First-principles data

| Compound | Space group | System | Method | Remark | Result |
|---|---|---|---|---|---|
| rhombohedral Pd2NiSn4 | No. 166 | - | rMS-RPBEl | - | density of states within about 0.2 eV of the Fermi level 0.362 states/eV per atom |
| tetragonal ZrMoO4 (110) surface | No. 141 | 5.3 Å thick film | HSE06 | - | largest spin moment on one atom 1.441 μB |
| MgScPdNi | F-43m | neutral Pd-on-Ni antisite, 32-atom cell, from the pure elements | LDA | doubtful: it includes the strain energy of another functional's geometry | formation energy -1.14 eV |
| tetragonal Ga2SiSe (110) surface | No. 122 | 10.0 Å thick film | HISS | doubtful: it includes the strain energy of another functional's geometry | surface energy 0.77 J/m² |